DFT results

| Crystal | Space group | System | Functional | Remark | Result | observed |
|---|---|---|---|---|---|---|
| Pd1 Sn2 | Fm-3m, #225 | -3% strain applied along the [001] axis | PBEsol | without LO-TO splitting | maximum zone-center phonon frequency (no LO-TO splitting) 146 cm⁻¹ | - |
| H1 Mo2 | C2/m, #12 | constrained to the V2H lattice | r2SCAN+SOC | - | mean density of states in a window of roughly ±0.2 eV centred on EF 0.662 states/eV per atom; mean Fermi velocity ⟨vF⟩ 5.441 10⁵ m/s | - |
| Ni2 Ru1 W1 | I-4m2, #119 | - | PBEsol | - | mean atomic volume 12.4 Å^3/atom | - |
| Ga2 Rb2 Se1 Te3 | C2, #5 | - | r2SCAN | - | softest optical mode frequency at q = 0 (negative if unstable) 31.91 cm⁻¹; average high-frequency dielectric constant 5.754; polarization-averaged long-wavelength refractive index 2.399 | - |
| Ca1 Ni1 Zn4 | P-6m2, #187 | constrained to the CaNiCu4 lattice | r2SCAN | - | ρ × λ parallel to the c axis 8.179 10⁻¹⁶ Ω m² | - |
| Mo4 S1 Se5 Te2 | Pm, #6 | - | r2SCAN+rVV10 | - | formation energy -0.66 eV/atom | - |
| Br2 Cl1 Rb3 | P-3m1, #164 | constrained to the Cs3ClBr2 lattice | LDA | - | calculated electronic band gap 3.95 eV | - |
| Al3 As1 B1 P3 | Pmm2, #25 | - | mTASK | - | calculated electronic band gap 1.75 eV | - |
| Ba1 Mg3 Te4 | Pm-3m, #221 | - | MACE-MPA-0 (machine-learned potential) | - | formation energy -0.87 eV/atom | - |
| PdO2 (palladium(IV) oxide) | P6_3mc, #186 | (0001) plane strained biaxially by +1.5% | LDA | - | calculated electronic band gap 0.87 eV | - |
| Ag2 As3 Cu1 Sr3 | R32, #155 | - | HSE12s | - | mean density of states in a window of roughly ±0.2 eV centred on EF 0.051 states/eV per atom | - |
| Au1 Sc1 Te2 | R-3m, #166 | - | r2SCAN | without LO-TO splitting | maximum zone-center phonon frequency (no LO-TO splitting) 250 cm⁻¹ | - |
| La1 Li2 Se4 Y1 | P2/m, #10 | - | PBEsol | - | softest optical mode frequency at q = 0 (negative if unstable) 48.93 cm⁻¹; average high-frequency dielectric constant 7.120; polarization-averaged long-wavelength refractive index 2.668 | - |
| Pd3 Pt2 | I4/mmm, #139 | under biaxial strain of +1.5% in the (110) plane, other dimensions fixed | SevenNet-l3i5 (machine-learned potential) | - | softest optical mode frequency at q = 0 (negative if unstable) 54.46 cm⁻¹ | - |
| Ga3 Ir4 Si1 | P4/mmm, #123 | - | PBEsol | - | formation energy -0.43 eV/atom | - |
| B20 rhenium monosilicide | - | - | LDA | without LO-TO splitting | maximum zone-center phonon frequency (no LO-TO splitting) 453 cm⁻¹ | - |
| Bi3 Fe1 O1 | Pm-3m, #221 | constrained to the Bi3GaO lattice | MACE-MPA-0 (machine-learned potential) | - | softest optical mode frequency at q = 0 (negative if unstable) -153.1 cm⁻¹ | - |
| Pt2CuGa2 | P-3m1 | - | PBEsol | - | bulk modulus B 164 GPa | - |
| Ba4 I4 S3 Se1 | C2, #5 | - | PBEsol | - | bulk modulus B 22 GPa | - |
| Ge1 Nb2 Ni2 Si1 | Imma, #74 | - | HSE06 | - | bulk modulus B 213 GPa | - |
| Na1 Pb1 Sb1 | P4/nmm, #129 | - | r2SCAN | - | crystallographic density Dx 5.697 g cm⁻³; avg. NN distance rNN 3.171 Å; unit cell dimension a 5.088 Å; cell parameter along the c axis 7.926 Å; average distance from the Pb site to its 4 nearest neighbors 3.223 Å | - |
| Ca1 F6 V1 Zn1 | P312, #149 | - | LDA+U | - | total magnetic moment per atom 0.33 μ_B/atom | - |
| B2 O6 Pt1 Sr1 | R-3, #148 | (11-20) plane strained biaxially by +3% | r2SCAN+SOC | - | calculated electronic band gap 2.52 eV | - |
| L21 MnCo2Ti | - | constrained to the MnCo2Sn lattice | PBEsol | - | total magnetic moment per atom 1.24 μ_B/atom | - |
| GaN (gallium(III) nitride) | - | - | DD-r2SCANH | - | calculated electronic band gap 3.70 eV | band gap 3.4 eV (bulk) |
| Ag1 Si2 V1 | P4/mmm, #123 | - | AM05 | - | mean density of states in a window of roughly ±0.2 eV centred on EF 0.539 states/eV per atom | - |
| Sr2PdPtGe6 | Amm2 | - | PBEsol | - | mean density of states in a window of roughly ±0.2 eV centred on EF 0.359 states/eV per atom; Voigt–Reuss–Hill shear modulus 32.01 GPa; VRH Young's modulus 85.43 GPa; Poisson's ratio νH in the Hill approximation 0.334; polycrystalline longitudinal elastic wave velocity vl 4.144 km/s; vt (polycrystal) 2.067 km/s | - |
| Al1 Cl1 Hg1 S1 | P3m1, #156 | - | r2SCAN | - | electron effective mass 0.37 mₑ | - |
| Al1 B2 Ga2 Sb5 | R3m, #160 | - | PET-OMat-S (machine-learned potential) | - | Voigt–Reuss–Hill shear modulus 33.57 GPa; VRH Young's modulus 84.36 GPa; elastic stiffness c11 101.4 GPa; elastic stiffness c12 32.12 GPa; elastic stiffness c13 31.84 GPa; elastic stiffness c33 127.6 GPa | - |
| Au2 Cu1 Y1 | P4/mmm, #123 | - | PET-OMAD-S (machine-learned potential) | - | mean atomic volume 18.4 Å^3/atom | - |
| ordered Hf0.75Ti0.25N | Pmmm, #47 | - | HSE06 | - | mean density of states in a window of roughly ±0.2 eV centred on EF 0.270 states/eV per atom | - |
| Au1 Bi1 O4 | I-4, #82 | - | HSE06 | - | crystallographic density Dx 7.924 g cm⁻³; avg. NN distance rNN 1.979 Å; unit cell dimension a 6.271 Å; cell parameter along the c axis 5.009 Å; average distance from the Bi site to its 4 nearest neighbors 2.020 Å | - |